{"formula": "FeMoSi₂ (iron molybdenum silicide)", "sg": "P2₁", "case": "(100) face, 13.9 Å film", "xc": "DFT (PBE)", "density of states N(E) averaged over approximately E_F ± 0.2 eV [states/eV per atom]": 0.785, "spin polarisation near the Fermi level [%]": -1.84, "maximum atom-resolved spin moment [Bohr magnetons]": 1.705}